cubic Ti₃InO (space group Pm-3m, No. 221) by TASK -> mean density of states in a window of roughly ±0.4 eV centred on EF 0.571 states/eV per atom, spin polarization P close to the Fermi level 29.72 %, largest local magnetic moment (spin contribution) 1.104 μB
orthorhombic Ti₃Sn by r2SCAN -> mean density of states in a window of roughly ±0.4 eV centred on EF 1.028 states/eV per atom
AlB2-type tungsten diboride by optB88-vdW -> mean density of states in a window of roughly ±0.4 eV centred on EF 0.462 states/eV per atom
orthorhombic Mg₃Hf₃NiPd₅ (space group Cmm2, No. 35), at 4 GPa by TPSS -> mean density of states in a window of roughly ±0.4 eV centred on EF 0.612 states/eV per atom
Zr3HfAl8 (space group P3m1) by AM05 -> mean density of states in a window of roughly ±0.4 eV centred on EF 0.377 states/eV per atom
hexagonal Ta₂Zr₃VN₆ (space group P-6m2, No. 187) by r2SCAN -> mean density of states in a window of roughly ±0.4 eV centred on EF 0.402 states/eV per atom
trigonal Pb₂SiGe₃ (space group P3m1, No. 156) by rev-vdW-DF2 -> mean density of states in a window of roughly ±0.4 eV centred on EF 0.165 states/eV per atom
orthorhombic Pt₂GeSi (space group Pmn2₁, No. 31) by AM05 -> mean density of states in a window of roughly ±0.4 eV centred on EF 0.255 states/eV per atom
orthorhombic Sc₃GaSi₂ (space group Immm, No. 71) by HSE06 -> mean density of states in a window of roughly ±0.4 eV centred on EF 0.388 states/eV per atom, highest phonon frequency at q = 0 for the cell used in the calculation 342.6 cm-1
monoclinic Ba₂SrCu₃O₆ (space group C2/m, No. 12) by r2SCAN -> mean density of states in a window of roughly ±0.4 eV centred on EF 0.197 states/eV per atom, highest phonon frequency at q = 0 for the cell used in the calculation 460.6 cm-1, SrCuO₂–BaCuO₂ mixing energy (P4/mmm endmembers as reference) 12.03 meV atom⁻¹
Ti4SnGeAs2Te4 (space group I-42m), at 4.5 GPa by r2SCAN+D3(BJ) -> mean density of states in a window of roughly ±0.4 eV centred on EF 0.458 states/eV per atom
tetragonal BaNi₂Sn₂O₇ (space group I4/mmm, No. 139) by PBEsol+SOC (remark: not the ground state) -> mean density of states in a window of roughly ±0.4 eV centred on EF 0.176 states/eV per atom, largest local magnetic moment (spin contribution) 1.497 μB, maximum absolute m_orb over all atomic sites 0.159 μB
rhombohedral In₃B₄P₄As₃ (space group R3m, No. 160) by PBEsol -> mean density of states in a window of roughly ±0.4 eV centred on EF 0.312 states/eV per atom
trigonal MnCdZnO₃ (space group P-3m1, No. 164) by r2SCAN (remark: not the ground state) -> mean density of states in a window of roughly ±0.4 eV centred on EF 0.224 states/eV per atom, spin polarization P close to the Fermi level 97.92 %, largest local magnetic moment (spin contribution) 4.396 μB
Sc6AlSnC2 (space group Fm-3m) by r2SCAN -> mean density of states in a window of roughly ±0.4 eV centred on EF 0.328 states/eV per atom, G_Hill 90.46 GPa, polycrystalline Young's modulus (Hill) 211.7 GPa, highest phonon frequency at q = 0 for the cell used in the calculation 544.4 cm-1, Sc₃AlC–Sc₃SnC mixing energy (Pm-3m endmembers as reference) -17.07 meV atom⁻¹, Voigt-Reuss-Hill Poisson ratio ν_VRH 0.170
tetragonal Ag₄CuAu₃As₄ (space group I-42m, No. 121) by PBEsol+D3 -> mean density of states in a window of roughly ±0.4 eV centred on EF 0.359 states/eV per atom